{"formula": "TiN(111), with a full layer of O in the places of the next N, and H on one O in three, carrying the product of O-H* + MoCp2H2 → O-MoH(C5H5)2* + H2", "case": "reaction MoH(C5H5)2* + H2 → MoH2(C5H5)* + CpH, 0.93 nm² cell", "xc": "RPBE//r²SCAN+rVV10", "remark": "not checked against measurements; the precursor's own reaction is doubtful; the reference surface relaxed to a lower form", "reaction energy from the separated reactants to the separated products [eV]": -0.85}
{"formula": "amorphous SiO2 surface bearing 4.1 OH groups per nm²", "case": "reaction O-H* + Ru(tmm)(CO)3 → O-Ru(CO)3(tmm·H)* (Ru(tmm)(CO)3 = tricarbonyl(trimethylenemethane)ruthenium) at a full inhibitor layer of (dimethylamino)dimethyl(3,3,3-trifluoropropyl)silane (bound by SiMe2(C2H4CF3)(NMe2) + H* → SiC5H10F3* + C2H7N; 2.1 per nm²), slab cell with a surface area of 1.45 nm²", "xc": "optB88-vdW//r²SCAN+rVV10", "remark": "not checked against measurements; one patch of a glass that a learned potential made; the slab has a lower form", "reaction energy to the adsorbed products, relative to the separated reactants [eV]": -0.17}
{"formula": "hydroxylated m-HfO2(-111) (2.3 terminal OH/nm², 2.3 bridging OH/nm²)", "case": "reaction MoOCl4 → MoOCl3* + Cl*, slab cell with a surface area of 1.31 nm²", "xc": "HSE06-D3(BJ)//r²SCAN+rVV10", "remark": "not checked against measurements; other bonds change too", "reaction energy to the adsorbed products, relative to the separated reactants [eV]": -2.97}
{"formula": "bare Ru(0001) slab", "case": "reaction [C4H9S]* + TaCl5 → Cl* + [C4H9S]TaCl4 at a full inhibitor layer of butanethiol (bound by BuSH → C4H9S* + ½ H2; 5.7 per nm²), slab cell with a surface area of 1.57 nm²", "xc": "rev-vdW-DF2//r²SCAN+rVV10", "remark": "not checked against measurements", "reaction energy from the separated reactants to the separated products [eV]": 1.80}
{"formula": "H/Si0.5Ge0.5(100)-(2×1) (two H per dimer, one on each atom)", "case": "reaction Ru(dmbd)(CO)3 → Ru(dmbd)(CO)2* + CO (Ru(dmbd)(CO)3 = tricarbonyl(2,3-dimethylbutadiene)ruthenium), slab cell with a surface area of 1.22 nm²", "xc": "optB88-vdW//r²SCAN+rVV10", "remark": "not checked against measurements; one random arrangement of the alloy", "reaction energy to the adsorbed products, relative to the separated reactants [eV]": 0.11, "reaction energy from the separated reactants to the separated products [eV]": 0.29, "ΔE_des (gaseous product) [eV]": 0.18}
{"formula": "bare Co(0001) slab", "case": "reaction Co(CO)3(NO) → O* + C3CoNO3*, slab cell with a surface area of 0.84 nm²", "xc": "optB88-vdW//r²SCAN+rVV10", "remark": "not checked against measurements", "reaction energy before product desorption, relative to the separated reactants, with the surface annealed [eV]": -4.32}
{"formula": "amorphous Ta2O5 with 4.7 OH per nm², carrying the product of O-H* + Ru(acac)2(CO)2 → O-Ru(acac)(CO)2* + Hacac", "case": "reaction Ru(acac)(CO)2* + H2 → RuH(CO)2* + Hacac, slab cell with a surface area of 1.27 nm²", "xc": "rev-vdW-DF2//r²SCAN+rVV10", "remark": "not checked against measurements; one patch of a glass that a learned potential made; the precursor's own reaction is doubtful; the reference surface relaxed to a lower form; the slab has a lower form", "reaction energy to the adsorbed products, relative to the separated reactants [eV]": 0.31, "reaction energy from the separated reactants to the separated products [eV]": 0.89, "ΔE_des (gaseous product) [eV]": 0.58}
{"formula": "bare Cu(111) slab", "case": "reaction Ru(tmm)(CO)3 → Ru(tmm)(CO)2* + CO* (Ru(tmm)(CO)3 = tricarbonyl(trimethylenemethane)ruthenium) at a full inhibitor layer of thiophene (bound by thiophene → C4H3S* + ½ H2; 4.7 per nm²), less one molecule per cell,, slab cell with a surface area of 1.48 nm²", "xc": "rev-vdW-DF2//r²SCAN+rVV10", "remark": "not checked against measurements; the inhibitors move aside, over an unknown barrier", "reaction energy to the adsorbed products, relative to the separated reactants [eV]": 0.05}
{"formula": "(2×1)-O/Mo(110) with 1/2 ML of O at 3-fold sites", "case": "reaction [C6H5N]H* + Hf(NMe2)4 → [C6H5N]Hf(NMe2)3* + HNMe2 (Hf(NMe2)4 = tetrakis(dimethylamido)hafnium) at a full inhibitor layer of aniline (bound by aniline → C6H6N* + ½ H2; 3.9 per nm²), less one molecule per cell,, slab cell with a surface area of 1.82 nm²", "xc": "optB88-vdW//r²SCAN+rVV10", "remark": "not checked against measurements", "reaction energy to the adsorbed products, relative to the separated reactants [eV]": 0.62, "reaction energy from the separated reactants to the separated products [eV]": 0.93}
{"formula": "bare W(110)", "case": "reaction [C4H9S]* + WF6 → F* + [C4H9S]WF5* at a full inhibitor layer of butanethiol (bound by BuSH → C4H9S* + ½ H2; 6.1 per nm²), 1.48 nm² cell", "xc": "r²SCAN+rVV10", "remark": "not checked against measurements", "reaction energy to the adsorbed products, relative to the separated reactants [eV]": -0.14, "reaction energy from the separated reactants to the separated products [eV]": 1.98}
{"formula": "NiAl (110), bare", "case": "reaction HfCp(NMe2)3 → Hf(NMe2)3* + C5H5* (HfCp(NMe2)3 = (cyclopentadienyl)tris(dimethylamido)hafnium), slab cell with a surface area of 0.92 nm²", "xc": "rev-vdW-DF2//r²SCAN+rVV10", "remark": "not checked against measurements", "reaction energy before product desorption, relative to the separated reactants, with the surface annealed [eV]": -1.02}
{"formula": "amorphous Si3N4 with 4.3 F and 4.3 NH per nm²", "case": "reaction Hf(MeCp)2Me(OMe) → Hf(MeCp)2(OMe)* + Me* (opening one of the surface's Si-N bonds; Hf(MeCp)2Me(OMe) = methoxo(methyl)bis(methylcyclopentadienyl)hafnium), 1.16 nm² cell", "xc": "r²SCAN+rVV10", "remark": "not checked against measurements; its edge-sharing tetrahedra may be unusually reactive; one patch of a glass that a learned potential made; the slab has a lower form", "reaction energy to the adsorbed products, relative to the separated reactants [eV]": -1.24}
{"formula": "Al2O3 (amorphous, 7.2 surface F per nm²)", "case": "reaction F* + HfCl4 → Cl* + HfFCl3 at a full inhibitor layer of aniline (bound by aniline → aniline*; 0.9 per nm²), slab cell with a surface area of 1.11 nm²", "xc": "rev-vdW-DF2//r²SCAN+rVV10", "remark": "not checked against measurements; in the adsorbed product the ligand only bridges to the surface; one patch of a glass that a learned potential made; the slab has a lower form", "reaction energy to the adsorbed products, relative to the separated reactants [eV]": -1.06}
{"formula": "wurtzite CoO(0001) with 5.7 bridging OH per nm² (a model of cobalt's native oxide)", "case": "reaction O-[C6H11]* + MoCl5 → O-MoCl4* + [C6H11]Cl* at a full inhibitor layer of 3-hexyne (bound by hexyne + H* → C6H11*; 2.8 per nm²), 1.40 nm² cell", "xc": "r²SCAN+rVV10", "remark": "not checked against measurements; a product has no bond to the surface, and might desorb; a surface atom is drawn up, over an unknown barrier; other bonds change too", "reaction energy to the adsorbed products, relative to the separated reactants [eV]": -1.25}
{"formula": "hydroxylated (0001) surface of wurtzite ZnO with 5.6 bridging OH groups per nm²", "case": "reaction Ru(tmm)(CO)3 → Ru(tmm)(CO)2* + CO (Ru(tmm)(CO)3 = tricarbonyl(trimethylenemethane)ruthenium) at a full inhibitor layer of (dimethylamino)trimethylsilane (bound by SiMe3(NMe2) + H* → SiC3H9* + C2H7N; 2.8 per nm²), less one molecule per cell,, slab cell with a surface area of 1.44 nm²", "xc": "r²SCAN+rVV10", "remark": "not checked against measurements; the polar slab has an unscreened field", "reaction energy to the adsorbed products, relative to the separated reactants [eV]": 0.38, "reaction energy from the separated reactants to the separated products [eV]": 0.38}
{"formula": "AlN(0001), with NH2 on three in four of the top Al atoms and NH3 on the rest, carrying the product of N-H* + MoO2(acac)2 → N-MoO(OH)(acac)2*", "case": "reaction MoO(OH)(acac)2* + H2 → (MoO(OH)(acac)2·H2)* (with its H-H bond parted), slab cell with a surface area of 1.00 nm²", "xc": "rev-vdW-DF2//r²SCAN+rVV10", "remark": "not checked against measurements; its electronic state is in doubt; the path was followed in a higher electronic state; the polar slab has an unscreened field; the precursor's own reaction is doubtful; the reference surface relaxed to a lower form", "reaction energy to the adsorbed products, relative to the separated reactants [eV]": 0.15}
{"formula": "amorphous WO3 with 4.1 OH per nm² (a model of tungsten's native oxide), carrying the product of O-H* + Ru(acac)3 → O-Ru(acac)2* + Hacac", "case": "reaction Ru(acac)2* + H2 → RuH(acac)* + Hacac, slab cell with a surface area of 1.46 nm²", "xc": "HSE06-D3(BJ)//r²SCAN+rVV10", "remark": "not checked against measurements; one patch of a glass that a learned potential made; the precursor's own reaction is doubtful", "reaction energy to the adsorbed products, relative to the separated reactants [eV]": 0.51, "reaction energy from the separated reactants to the separated products [eV]": 1.27, "ΔE_des (gaseous product) [eV]": 0.76}